Computed values

Formula & Symmetry & Method & 4d-projected electron count per Y site in the occupied bands & Occupied Y 4d band center relative to the Fermi level [eV] & 5d-projected electron count per Ir site in the occupied bands & Occupied Ir 5d band center relative to the Fermi level [eV] & 3d-projected electron count per Cu site in the occupied bands & Occupied Cu 3d band center relative to the Fermi level [eV] \\
\hline
Y$_{3}$Ir$_{2}$Cu & Pnma, #62 & r²SCAN & 2.0 & -2.49 & 8.2 & -2.48 & 9.7 & -3.47 \\